Relaxed structures from a DFT study of RuF5 adsorbed on Al-terminated RuAl(100) precovered with 22.3 Ru per nm²

They can include metastable forms and reference structures, such as a clean host or a free molecule. Learned potentials proposed many of the starting structures, and made any amorphous part.

A slab (Al48F5Ru61, net moment 3 μB), relaxed in rev-vdW-DF2 with the first 48 atoms held:
114
Lattice="10.7907 0 0 -4.1503 9.9606 0 0 0 30" pbc="T T F"
Al 0 0 6
Al 4.15 0.83 6
Al 8.3 1.66 6
Al 1.66 2.49 6
Al 5.81 3.32 6
Al -0.83 4.15 6
Al 3.32 4.98 6
Al 7.471 5.81 6
Al 0.83 6.64 6
Al 4.98 7.471 6
Al -1.66 8.3 6
Al 2.49 9.131 6
Ru 2.075 0.415 7.496
Ru 6.225 1.245 7.496
Ru -0.415 2.075 7.496
Ru 3.735 2.905 7.496
Ru 7.886 3.735 7.496
Ru 1.245 4.565 7.496
Ru 5.395 5.395 7.496
Ru -1.245 6.225 7.496
Ru 2.905 7.056 7.496
Ru 7.055 7.886 7.496
Ru 0.415 8.716 7.496
Ru 4.565 9.546 7.496
Al 0 0 8.993
Al 4.15 0.83 8.993
Al 8.3 1.66 8.993
Al 1.66 2.49 8.993
Al 5.81 3.32 8.993
Al -0.83 4.15 8.993
Al 3.32 4.98 8.993
Al 7.471 5.81 8.993
Al 0.83 6.64 8.993
Al 4.98 7.471 8.993
Al -1.66 8.3 8.993
Al 2.49 9.131 8.993
Ru 2.075 0.415 10.489
Ru 6.225 1.245 10.489
Ru -0.415 2.075 10.489
Ru 3.735 2.905 10.489
Ru 7.886 3.735 10.489
Ru 1.245 4.565 10.489
Ru 5.395 5.395 10.489
Ru -1.245 6.225 10.489
Ru 2.905 7.056 10.489
Ru 7.055 7.886 10.489
Ru 0.415 8.716 10.489
Ru 4.565 9.546 10.489
Al 10.775 0.01 11.951
Al 4.176 0.82 11.967
Al 8.286 1.67 11.978
Al 1.64 2.499 11.963
Al 5.81 3.32 11.965
Al -0.838 4.145 11.985
Al 3.294 4.998 11.982
Al 7.489 5.791 11.967
Al 0.846 6.63 11.983
Al 4.964 7.486 11.963
Al -1.622 8.275 11.956
Al 2.492 9.14 11.986
Ru 2.092 0.388 13.414
Ru 3.715 2.91 13.448
Ru 5.383 5.412 13.448
Ru 7.087 7.88 13.414
Ru 6.217 1.274 13.527
Ru -0.444 2.072 13.498
Ru 7.855 3.731 13.527
Ru 1.226 4.554 13.533
Ru -1.208 6.201 13.511
Ru 2.909 7.078 13.534
Ru 0.452 8.691 13.511
Ru 4.556 9.574 13.498
Al 4.115 0.807 14.847
Al 1.656 2.412 14.812
Al 7.478 5.851 14.847
Al 5.052 7.504 14.813
Al -1.63 8.28 14.848
Al -4.094 9.923 14.797
Al 5.69 3.401 14.884
Al 3.325 4.977 14.917
Al 8.277 1.676 14.966
Al -0.909 4.099 14.96
Al 0.885 6.604 14.982
Al 2.507 9.224 14.96
Ru 2.092 0.323 16.506
Ru 3.535 2.733 16.537
Ru 1.159 4.268 16.536
Ru 5.478 5.646 16.538
Ru 3.147 7.249 16.537
Ru 7.147 7.905 16.505
Ru 5.948 1.477 16.571
Ru -0.197 1.837 16.558
Ru 7.565 3.903 16.572
Ru -1.247 6.253 16.581
Ru 0.388 8.706 16.582
Ru 4.869 9.437 16.558
Ru 8.281 1.673 17.538
Ru -1.024 3.941 17.729
Ru 3.267 5.015 17.654
Ru 2.608 9.39 17.726
Ru 0.986 6.536 17.837
Ru 5.516 3.517 18.029
Ru 4.025 0.768 18.089
Ru 7.48 5.95 18.09
Ru -1.654 8.296 18.053
Ru 1.655 2.219 18.225
Ru 5.23 7.581 18.226
Ru -3.952 9.827 18.165
F 1.536 6.171 19.759
F 2.135 3.279 19.925
Ru 3.258 5.022 19.907
F 4.436 6.728 19.924
F 4.966 3.882 19.952
F 3.108 5.124 21.827

A slab (Al48F5Ru61), relaxed in rev-vdW-DF2 with the first 48 atoms held:
114
Lattice="10.7907 0 0 -4.1503 9.9606 0 0 0 30" pbc="T T F"
Al 0 0 6
Al 4.15 0.83 6
Al 8.3 1.66 6
Al 1.66 2.49 6
Al 5.81 3.32 6
Al -0.83 4.15 6
Al 3.32 4.98 6
Al 7.471 5.81 6
Al 0.83 6.64 6
Al 4.98 7.471 6
Al -1.66 8.3 6
Al 2.49 9.131 6
Ru 2.075 0.415 7.496
Ru 6.225 1.245 7.496
Ru -0.415 2.075 7.496
Ru 3.735 2.905 7.496
Ru 7.886 3.735 7.496
Ru 1.245 4.565 7.496
Ru 5.395 5.395 7.496
Ru -1.245 6.225 7.496
Ru 2.905 7.056 7.496
Ru 7.055 7.886 7.496
Ru 0.415 8.716 7.496
Ru 4.565 9.546 7.496
Al 0 0 8.993
Al 4.15 0.83 8.993
Al 8.3 1.66 8.993
Al 1.66 2.49 8.993
Al 5.81 3.32 8.993
Al -0.83 4.15 8.993
Al 3.32 4.98 8.993
Al 7.471 5.81 8.993
Al 0.83 6.64 8.993
Al 4.98 7.471 8.993
Al -1.66 8.3 8.993
Al 2.49 9.131 8.993
Ru 2.075 0.415 10.489
Ru 6.225 1.245 10.489
Ru -0.415 2.075 10.489
Ru 3.735 2.905 10.489
Ru 7.886 3.735 10.489
Ru 1.245 4.565 10.489
Ru 5.395 5.395 10.489
Ru -1.245 6.225 10.489
Ru 2.905 7.056 10.489
Ru 7.055 7.886 10.489
Ru 0.415 8.716 10.489
Ru 4.565 9.546 10.489
Al 10.767 0.017 11.96
Al 4.174 0.813 11.96
Al 8.3 1.661 11.987
Al 1.636 2.506 11.96
Al 5.835 3.305 11.962
Al -0.831 4.15 11.987
Al 3.297 4.997 11.962
Al 7.494 5.793 11.962
Al 0.832 6.64 11.987
Al 4.956 7.485 11.962
Al -1.635 8.285 11.96
Al 2.491 9.129 11.987
Ru 2.075 0.414 13.417
Ru 3.734 2.903 13.417
Ru 5.396 5.395 13.422
Ru 7.057 7.887 13.417
Ru 6.235 1.238 13.52
Ru -0.426 2.082 13.522
Ru 7.896 3.728 13.529
Ru 1.235 4.571 13.521
Ru -1.234 6.219 13.52
Ru 2.895 7.062 13.529
Ru 0.427 8.708 13.522
Ru 4.556 9.553 13.52
Al 4.11 0.854 14.833
Al 1.698 2.461 14.833
Al 5.762 3.342 14.833
Al 3.36 4.944 14.833
Al 7.432 5.846 14.833
Al 5.03 7.448 14.833
Al -1.697 8.328 14.833
Al -4.109 9.936 14.833
Al 8.301 1.658 14.97
Al -0.828 4.149 14.97
Al 0.829 6.64 14.97
Al 2.491 9.132 14.97
Ru 2.076 0.413 16.516
Ru 6.011 1.375 16.547
Ru 3.721 2.883 16.536
Ru 7.665 3.882 16.542
Ru 1.448 4.416 16.548
Ru 5.396 5.395 16.529
Ru -1.447 6.371 16.547
Ru 3.128 6.91 16.542
Ru 7.072 7.906 16.536
Ru 4.782 9.413 16.549
Ru -0.193 1.926 16.558
Ru 0.195 8.863 16.557
Ru 8.3 1.674 17.57
Ru -0.845 4.143 17.572
Ru 0.847 6.645 17.571
Ru 2.493 9.117 17.57
Ru 4.041 0.914 18.138
Ru 1.781 2.42 18.137
Ru 5.703 3.392 18.081
Ru 3.429 4.91 18.081
Ru 7.364 5.88 18.082
Ru 5.089 7.397 18.082
Ru -1.777 8.366 18.137
Ru -4.038 9.875 18.139
Ru 2.079 0.413 20.064
F 4.08 0.85 20.147
F 1.708 2.429 20.146
F -1.701 8.359 20.146
F -4.073 9.936 20.148
F 2.081 0.415 21.95

A slab (Al48F5Ru61, net moment 1.7 μB), relaxed in rev-vdW-DF2 with the first 48 atoms held:
114
Lattice="10.7907 0 0 -4.1503 9.9606 0 0 0 30" pbc="T T F"
Al 0 0 6
Al 4.15 0.83 6
Al 8.3 1.66 6
Al 1.66 2.49 6
Al 5.81 3.32 6
Al -0.83 4.15 6
Al 3.32 4.98 6
Al 7.471 5.81 6
Al 0.83 6.64 6
Al 4.98 7.471 6
Al -1.66 8.3 6
Al 2.49 9.131 6
Ru 2.075 0.415 7.496
Ru 6.225 1.245 7.496
Ru -0.415 2.075 7.496
Ru 3.735 2.905 7.496
Ru 7.886 3.735 7.496
Ru 1.245 4.565 7.496
Ru 5.395 5.395 7.496
Ru -1.245 6.225 7.496
Ru 2.905 7.056 7.496
Ru 7.055 7.886 7.496
Ru 0.415 8.716 7.496
Ru 4.565 9.546 7.496
Al 0 0 8.993
Al 4.15 0.83 8.993
Al 8.3 1.66 8.993
Al 1.66 2.49 8.993
Al 5.81 3.32 8.993
Al -0.83 4.15 8.993
Al 3.32 4.98 8.993
Al 7.471 5.81 8.993
Al 0.83 6.64 8.993
Al 4.98 7.471 8.993
Al -1.66 8.3 8.993
Al 2.49 9.131 8.993
Ru 2.075 0.415 10.489
Ru 6.225 1.245 10.489
Ru -0.415 2.075 10.489
Ru 3.735 2.905 10.489
Ru 7.886 3.735 10.489
Ru 1.245 4.565 10.489
Ru 5.395 5.395 10.489
Ru -1.245 6.225 10.489
Ru 2.905 7.056 10.489
Ru 7.055 7.886 10.489
Ru 0.415 8.716 10.489
Ru 4.565 9.546 10.489
Al 3.304 4.988 11.942
Al 10.762 0.02 11.985
Al 4.169 0.81 11.964
Al 8.32 1.655 11.991
Al 1.642 2.501 11.964
Al 5.857 3.294 11.956
Al -0.83 4.156 11.991
Al 7.495 5.805 11.969
Al 0.809 6.647 11.972
Al 4.963 7.485 11.965
Al -1.664 8.297 11.968
Al 2.487 9.127 11.983
Ru 3.78 2.903 13.406
Ru 5.409 5.364 13.407
Ru 2.057 0.425 13.452
Ru 6.272 1.224 13.512
Ru 7.924 3.722 13.53
Ru 1.235 4.591 13.494
Ru -1.259 6.25 13.531
Ru 2.871 7.039 13.478
Ru 7.033 7.905 13.462
Ru 0.384 8.708 13.509
Ru 4.55 9.544 13.549
Ru -0.411 2.092 13.552
Al 4.151 0.87 14.815
Al 1.748 2.532 14.784
Al 3.379 4.934 14.79
Al 7.413 5.817 14.832
Al 4.957 7.387 14.798
Al 5.856 3.296 14.869
Al -1.77 8.377 14.908
Al 2.42 9.055 14.922
Al 0.008 0.004 14.956
Al 8.361 1.65 15.001
Al -0.801 4.225 14.97
Al 0.791 6.652 14.951
Ru 2.209 0.708 16.52
Ru 3.85 2.904 16.509
Ru 5.395 5.315 16.519
Ru 3.063 6.808 16.518
Ru 6.785 7.7 16.535
Ru 0.222 8.905 16.509
Ru 6.158 1.137 16.56
Ru -0.047 2.254 16.586
Ru 7.854 3.921 16.593
Ru 1.569 4.443 16.571
Ru -1.574 6.404 16.587
Ru 4.406 9.202 16.562
Ru 8.468 1.607 17.542
Ru 0.765 6.627 17.513
Ru 10.65 0.014 17.656
Ru -0.673 4.392 17.7
Ru -1.939 8.588 17.866
Ru 2.302 8.861 17.898
Ru 5.874 3.293 18.006
Ru 4.215 0.938 18.109
Ru 3.487 4.794 18.155
Ru 7.221 5.832 18.212
Ru 4.849 7.208 18.175
Ru 2.023 2.596 18.277
Ru -3.099 9.232 19.684
F 1.499 1.313 19.821
F 7.308 7.174 19.841
F 4.416 0.815 19.976
F 4.474 7.241 20.026
F -2.853 9.187 21.55

A slab (Al48F5Ru61, net moment 2.5 μB), relaxed in rev-vdW-DF2 with the first 48 atoms held:
114
Lattice="10.7907 0 0 -4.1503 9.9606 0 0 0 30" pbc="T T F"
Al 0 0 6
Al 4.15 0.83 6
Al 8.3 1.66 6
Al 1.66 2.49 6
Al 5.81 3.32 6
Al -0.83 4.15 6
Al 3.32 4.98 6
Al 7.471 5.81 6
Al 0.83 6.64 6
Al 4.98 7.471 6
Al -1.66 8.3 6
Al 2.49 9.131 6
Ru 2.075 0.415 7.496
Ru 6.225 1.245 7.496
Ru -0.415 2.075 7.496
Ru 3.735 2.905 7.496
Ru 7.886 3.735 7.496
Ru 1.245 4.565 7.496
Ru 5.395 5.395 7.496
Ru -1.245 6.225 7.496
Ru 2.905 7.056 7.496
Ru 7.055 7.886 7.496
Ru 0.415 8.716 7.496
Ru 4.565 9.546 7.496
Al 0 0 8.993
Al 4.15 0.83 8.993
Al 8.3 1.66 8.993
Al 1.66 2.49 8.993
Al 5.81 3.32 8.993
Al -0.83 4.15 8.993
Al 3.32 4.98 8.993
Al 7.471 5.81 8.993
Al 0.83 6.64 8.993
Al 4.98 7.471 8.993
Al -1.66 8.3 8.993
Al 2.49 9.131 8.993
Ru 2.075 0.415 10.489
Ru 6.225 1.245 10.489
Ru -0.415 2.075 10.489
Ru 3.735 2.905 10.489
Ru 7.886 3.735 10.489
Ru 1.245 4.565 10.489
Ru 5.395 5.395 10.489
Ru -1.245 6.225 10.489
Ru 2.905 7.056 10.489
Ru 7.055 7.886 10.489
Ru 0.415 8.716 10.489
Ru 4.565 9.546 10.489
Al 4.151 0.83 11.978
Al 8.309 1.655 11.951
Al 1.67 2.485 11.969
Al 5.811 3.32 11.96
Al -0.84 4.155 11.969
Al 3.312 4.986 11.951
Al 7.47 5.81 11.978
Al 0.795 6.663 11.974
Al 4.989 7.463 11.969
Al -1.66 8.301 11.994
Al 2.482 9.138 11.969
Al -4.116 9.938 11.974
Ru 2.102 0.412 13.536
Ru 6.246 1.259 13.471
Ru -0.392 2.042 13.455
Ru 3.74 2.929 13.471
Ru 7.881 3.711 13.471
Ru 1.222 4.598 13.455
Ru 5.375 5.382 13.471
Ru -1.271 6.228 13.536
Ru 2.866 7.064 13.455
Ru 7.068 7.862 13.536
Ru 0.402 8.739 13.536
Ru 4.605 9.537 13.455
Al 8.363 1.618 14.847
Al 1.647 2.543 14.841
Al -0.817 4.098 14.841
Al 3.257 5.022 14.846
Al 4.927 7.462 14.841
Al 2.543 9.139 14.841
Al 4.22 0.934 14.905
Al 5.811 3.32 14.927
Al 7.401 5.706 14.905
Al 0.777 6.676 14.94
Al -4.097 9.925 14.94
Al -1.66 8.3 14.991
Ru 6.472 1.165 16.546
Ru -0.36 2.061 16.542
Ru 3.566 3.102 16.545
Ru 8.054 3.539 16.546
Ru 1.191 4.581 16.542
Ru 5.149 5.476 16.545
Ru 2.87 7.1 16.542
Ru 4.6 9.5 16.542
Ru 2.25 0.68 16.57
Ru -1.42 5.96 16.571
Ru 6.878 7.622 16.57
Ru 0.592 8.979 16.571
Ru -1.66 8.3 17.548
Ru 5.81 3.321 17.712
Ru 0.654 6.758 17.766
Ru -3.973 9.843 17.764
Ru 4.314 1.075 17.997
Ru 7.307 5.566 17.998
Ru 1.611 2.619 18.099
Ru -0.78 4.022 18.099
Ru 4.842 7.467 18.099
Ru 2.628 9.133 18.099
Ru 8.479 1.541 18.154
Ru 3.143 5.099 18.154
F 4.667 1.606 19.93
F 7.544 2.166 19.917
F 4.076 4.476 19.919
F 6.952 5.037 19.931
Ru 5.81 3.321 19.951
F 5.813 3.317 21.878

A slab (Al48F5Ru61, net moment 2.6 μB), relaxed in rev-vdW-DF2 with the first 48 atoms held:
114
Lattice="10.7907 0 0 -4.1503 9.9606 0 0 0 30" pbc="T T F"
Al 0 0 6
Al 4.15 0.83 6
Al 8.3 1.66 6
Al 1.66 2.49 6
Al 5.81 3.32 6
Al -0.83 4.15 6
Al 3.32 4.98 6
Al 7.471 5.81 6
Al 0.83 6.64 6
Al 4.98 7.471 6
Al -1.66 8.3 6
Al 2.49 9.131 6
Ru 2.075 0.415 7.496
Ru 6.225 1.245 7.496
Ru -0.415 2.075 7.496
Ru 3.735 2.905 7.496
Ru 7.886 3.735 7.496
Ru 1.245 4.565 7.496
Ru 5.395 5.395 7.496
Ru -1.245 6.225 7.496
Ru 2.905 7.056 7.496
Ru 7.055 7.886 7.496
Ru 0.415 8.716 7.496
Ru 4.565 9.546 7.496
Al 0 0 8.993
Al 4.15 0.83 8.993
Al 8.3 1.66 8.993
Al 1.66 2.49 8.993
Al 5.81 3.32 8.993
Al -0.83 4.15 8.993
Al 3.32 4.98 8.993
Al 7.471 5.81 8.993
Al 0.83 6.64 8.993
Al 4.98 7.471 8.993
Al -1.66 8.3 8.993
Al 2.49 9.131 8.993
Ru 2.075 0.415 10.489
Ru 6.225 1.245 10.489
Ru -0.415 2.075 10.489
Ru 3.735 2.905 10.489
Ru 7.886 3.735 10.489
Ru 1.245 4.565 10.489
Ru 5.395 5.395 10.489
Ru -1.245 6.225 10.489
Ru 2.905 7.056 10.489
Ru 7.055 7.886 10.489
Ru 0.415 8.716 10.489
Ru 4.565 9.546 10.489
Al 3.341 4.963 11.945
Al 4.157 0.837 11.987
Al 8.299 1.665 11.971
Al 1.687 2.47 11.965
Al 5.825 3.311 11.981
Al -0.852 4.154 11.967
Al 7.47 5.812 11.991
Al 0.783 6.66 11.95
Al 5.003 7.464 11.961
Al -1.684 8.304 11.992
Al 2.469 9.162 11.966
Al -4.123 9.937 11.982
Ru 1.245 4.571 13.4
Ru 2.866 7.059 13.382
Ru 4.582 9.543 13.45
Ru 6.247 1.259 13.537
Ru -0.373 2.049 13.456
Ru 3.766 2.902 13.505
Ru 7.894 3.721 13.525
Ru 5.405 5.374 13.492
Ru -1.279 6.241 13.517
Ru 0.362 8.745 13.502
Ru 2.09 0.411 13.551
Ru 7.041 7.878 13.568
Al -0.759 4.122 14.813
Al 3.276 5.016 14.79
Al 0.812 6.662 14.806
Al 4.856 7.443 14.785
Al 2.473 9.096 14.814
Al 8.432 1.61 14.872
Al 1.696 2.536 14.853
Al 0.004 0.011 14.974
Al 4.181 0.885 14.996
Al 5.831 3.329 14.976
Al 7.452 5.762 14.96
Al -1.728 8.323 15.032
Ru 1.255 4.667 16.449
Ru 6.542 1.101 16.515
Ru -1.081 6.066 16.512
Ru 2.773 7.075 16.461
Ru 0.477 8.692 16.516
Ru 4.427 9.347 16.542
Ru -0.179 2.195 16.588
Ru 3.553 3.147 16.591
Ru 8.23 3.558 16.569
Ru 5.069 5.527 16.578
Ru 6.611 7.78 16.557
Ru 2.176 0.708 16.75
Ru 5.907 3.357 17.52
Ru 7.406 5.675 17.549
Ru -1.941 8.156 17.599
Ru 4.438 1.121 17.766
Ru 6.627 9.912 17.763
Ru 8.569 1.506 17.984
Ru -0.575 4.163 18.126
Ru 3.097 5.163 18.15
Ru 0.859 6.613 18.102
Ru 2.482 8.984 18.126
Ru 4.547 7.404 18.232
Ru 1.657 2.897 18.29
F -0.626 7.812 19.412
Ru -1.183 9.835 19.452
F 5.077 0.066 19.568
F -3.223 9.714 19.611
F 2.47 1.841 19.841
F -1.092 9.637 21.335

A slab (Al48Ru60, net moment 6.1 μB), relaxed in rev-vdW-DF2 with the first 48 atoms held:
108
Lattice="10.7907 0 0 -4.1503 9.9606 0 0 0 30" pbc="T T F"
Al 0 0 6
Al 4.15 0.83 6
Al 8.3 1.66 6
Al 1.66 2.49 6
Al 5.81 3.32 6
Al -0.83 4.15 6
Al 3.32 4.98 6
Al 7.471 5.81 6
Al 0.83 6.64 6
Al 4.98 7.471 6
Al -1.66 8.3 6
Al 2.49 9.131 6
Ru 2.075 0.415 7.496
Ru 6.225 1.245 7.496
Ru -0.415 2.075 7.496
Ru 3.735 2.905 7.496
Ru 7.886 3.735 7.496
Ru 1.245 4.565 7.496
Ru 5.395 5.395 7.496
Ru -1.245 6.225 7.496
Ru 2.905 7.056 7.496
Ru 7.055 7.886 7.496
Ru 0.415 8.716 7.496
Ru 4.565 9.546 7.496
Al 0 0 8.993
Al 4.15 0.83 8.993
Al 8.3 1.66 8.993
Al 1.66 2.49 8.993
Al 5.81 3.32 8.993
Al -0.83 4.15 8.993
Al 3.32 4.98 8.993
Al 7.471 5.81 8.993
Al 0.83 6.64 8.993
Al 4.98 7.471 8.993
Al -1.66 8.3 8.993
Al 2.49 9.131 8.993
Ru 2.075 0.415 10.489
Ru 6.225 1.245 10.489
Ru -0.415 2.075 10.489
Ru 3.735 2.905 10.489
Ru 7.886 3.735 10.489
Ru 1.245 4.565 10.489
Ru 5.395 5.395 10.489
Ru -1.245 6.225 10.489
Ru 2.905 7.056 10.489
Ru 7.055 7.886 10.489
Ru 0.415 8.716 10.489
Ru 4.565 9.546 10.489
Al 10.767 0.015 11.962
Al 4.174 0.815 11.962
Al 8.3 1.66 11.986
Al 1.637 2.506 11.962
Al 5.834 3.304 11.962
Al -0.83 4.151 11.986
Al 3.297 4.996 11.963
Al 7.494 5.795 11.962
Al 0.83 6.64 11.986
Al 4.957 7.486 11.962
Al -1.636 8.284 11.962
Al 2.49 9.131 11.986
Ru 2.075 0.415 13.419
Ru 3.735 2.905 13.419
Ru 5.395 5.395 13.42
Ru 7.056 7.885 13.419
Ru 6.238 1.237 13.524
Ru -0.428 2.084 13.523
Ru 7.898 3.727 13.524
Ru 1.232 4.574 13.524
Ru -1.232 6.217 13.524
Ru 2.893 7.064 13.524
Ru 0.428 8.707 13.523
Ru 4.553 9.554 13.524
Al 4.114 0.854 14.833
Al 1.696 2.466 14.834
Al 5.773 3.345 14.835
Al 3.357 4.956 14.835
Al 7.434 5.835 14.835
Al 5.017 7.446 14.835
Al -1.696 8.325 14.834
Al -4.113 9.936 14.833
Al 8.3 1.66 14.977
Al -0.83 4.15 14.977
Al 0.83 6.64 14.977
Al 2.491 9.131 14.977
Ru 2.075 0.415 16.51
Ru 3.734 2.904 16.511
Ru 5.395 5.395 16.513
Ru 7.057 7.886 16.511
Ru 6.016 1.384 16.565
Ru -0.207 1.936 16.565
Ru 7.676 3.874 16.566
Ru 1.452 4.426 16.566
Ru -1.452 6.365 16.565
Ru 3.114 6.917 16.566
Ru 0.208 8.854 16.565
Ru 4.775 9.407 16.565
Ru 8.299 1.659 17.602
Ru -0.831 4.15 17.602
Ru 0.83 6.64 17.603
Ru 2.492 9.132 17.602
Ru 4.025 0.912 18.097
Ru 1.783 2.405 18.097
Ru 5.685 3.401 18.096
Ru 3.442 4.897 18.096
Ru 7.348 5.894 18.096
Ru 5.106 7.389 18.096
Ru -1.782 8.384 18.097
Ru -4.024 9.879 18.098
